Simulation summary

Q: What does Eliashberg theory (on r2SCAN's linear response, with PBEsol's spin-orbit correction) give for Sn2Te3 (R-3m) (spin-orbit: if heavy) (remark: relaxed again to a c axis 6% longer than its try's)?
A: The superconducting Tc within the isotropic approximation to Eliashberg theory is 2.8 K, the r2SCAN superconducting critical temperature from the anisotropic Eliashberg equations with any spin–orbit coupling (SOC) correction applied is 3.0 K, the dimensionless e-ph coupling constant is 0.83 and the Sommerfeld constant from r2SCAN with any spin-orbit coupling correction included is 11.40 mJ/(mol K²).

Task: estimate the r2SCAN+rVV10, from the optical spectrum result for rhombohedral Ba₂Ni₂Ir (R3̄m).
Answer: Drude plasma energy ħω_p 3.04 eV

Task: estimate the r2SCAN meta-GGA result for tetragonal AgAuGaAlTe₄ (I4̄).
Answer: average volume per atom 30.4 Å3/atom

Q: What does r2SCAN meta-GGA give for orthorhombic Ca₇Si₃O (Cmcm)?
A: The modulus of rigidity is 25 GPa and the Young modulus is 64 GPa.